* Ni2P2Ti (P-3m1): mBEEF average volume per atom 13.1 A^3/atom
* C2CrN4Nb4V (Cm), (100) in-plane biaxial strain of +3%: hybrid DFT (HSE06) average volume per atom 10.5 A^3/atom
* HISTl2 (P4mm): r²SCAN+SOC average volume per atom 29.8 A^3/atom
* TiTaW4 (Cmmm): DFT (r2SCAN) average volume per atom 16.2 A^3/atom